First-principles data

[r2SCAN+rVV10] Ga4PAsSb2 (space group Amm2): hole eff. mass (directional harmonic avg.) = 0.077 m0, median photon energy of the optical transitions = 3.722 eV
[r2SCAN+D3(BJ)] Sb2Ga2SSe5 (space group P-3m1): length of lattice vector a = 3.811 Å, lattice parameter c = 18.83 Å, mass density = 5.677 g/cm3, mean nearest-neighbour (NN) spacing = 2.668 Å, shortest bond length from Sb to its first coordination sphere = 2.740 Å, longest Sb bond length in the first coordination shell = 2.866 Å
[r²SCAN] MgLaNi2Ga2 (space group P-3m1): length of lattice vector a = 4.203 Å, lattice parameter c = 7.045 Å, mass density = 6.473 g/cm3, mean nearest-neighbour (NN) spacing = 2.603 Å
[PBEsol] Sc3Hf3MnTeSe (space group P-6), no spin: length of lattice vector a = 7.571 Å, lattice parameter c = 3.552 Å, mass density = 8.775 g/cm3, mean nearest-neighbour (NN) spacing = 2.722 Å
[PET-MAD-S 1.6 (machine-learned potential)] PbGe2SSe2 (space group P3m1): arithmetic mean of the Voigt and Reuss shear moduli = 21.25 GPa, E_Hill = 53.18 GPa, elastic modulus C11 = 81.34 GPa, elastic modulus C12 = 23.21 GPa, elastic modulus C13 = 25.97 GPa, elastic modulus C33 = 34.85 GPa
[r²SCAN] KSbSeTe (space group R3m): atomic volume = 32.5 Å^3/atom
[mBEEF] Sr4BiBr5 (space group C2/m): E_f = -2.11 eV per atom
[r²SCAN] Ni7Sb (space group Fm-3m): density of states within about 0.2 eV of the Fermi energy = 1.118 states/eV per atom, DOS spin polarization near E_F = -63.55 %, highest spin moment of any atom = 0.848 Bohr magnetons
[PBEsol+DMFT] Sr2Ni2CP2 (space group C2/m): largest long-lived d-shell local moment in the paramagnetic state = 0.034 Bohr magnetons, largest unscreened (instantaneous) d-shell local moment = 1.060 Bohr magnetons, quasiparticle mass renormalisation = 1.110
[optB88-vdW] Pt (space group R-3m), +2% biaxial strain in the (0001) plane: density of states within about 0.2 eV of the Fermi energy = 1.982 states/eV per atom, average v_F = 3.111 10⁵ m/s
[rVV10] YFe2CoC (space group P4/mmm): density of states within about 0.2 eV of the Fermi energy = 0.939 states/eV per atom, DOS spin polarization near E_F = -65.39 %
[LDA+U] strontium cobalt tungstate (Sr2CoWO6) (space group Fm-3m): total magnetic moment per atom = 0.30 μB/atom
[LDA] MgPbP2 (space group I-42d): strong-absorption edge at α = 10 × 10⁴ cm⁻¹ = 1.292 eV, reflectance at 589 nm = 35.51 %, n(589 nm) = 3.235, extinction coefficient k at 589 nm = 1.460, n(193 nm) = 1.311, extinction coefficient k at 193 nm = 2.361
[Stillinger-Weber (force field)] tungsten disulphide (WS2), free-standing 2D crystal: softest optical mode frequency at q = 0 (negative if unstable) = 276.9 cm-1
[r2SCANh] Mg2AlNbO6 (space group Fm-3m): atomic volume = 10.7 Å^3/atom
[G0W0+BSE] lanthanum yttrium aluminum oxide La4Y3AlO12 (space group P-1) (remark: doubtful): binding energy E_bind of the lowest momentum-direct exciton = 0.673 eV, excitation energy of the lowest-lying bright excitonic state = 6.120 eV, n at 589 nm including e–h interaction = 2.036